Calculated properties

the gas-phase reaction Sn(OtBu)4 → Sn(OH)(OtBu)3 + Me2C=CH2 was studied in PBE0-D3(BJ) (remark: not checked against measurements), where its reaction enthalpy at 298 K equals 72.3 kJ/mol and its reaction entropy at 298 K and 1 bar equals 211 J/(mol K).

Within r2SCAN+rVV10//PBE0-D3(BJ), the gas-phase reaction AlCl → Al + Cl (remark: not checked against measurements) is found to have a reaction enthalpy at 298 K of 501.5 kJ/mol.

Within PBE0-D3(BJ), the gas-phase reaction Pt(CH3)2(cod) → Pt(CH3)(cod) + CH3 (cod: 1,5-cyclooctadiene) (remark: not checked against measurements) is found to have a reaction enthalpy at 298 K of 292.3 kJ/mol and a reaction entropy at 298 K and 1 bar of 178 J/(mol K).

Within PBE0-D3(BJ), the gas-phase reaction Y(OtBu)3 → Y(OH)(OtBu)2 + Me2C=CH2 (remark: not checked against measurements) is found to have a reaction enthalpy at 298 K of 71.7 kJ/mol and a reaction entropy at 298 K and 1 bar of 180 J/(mol K).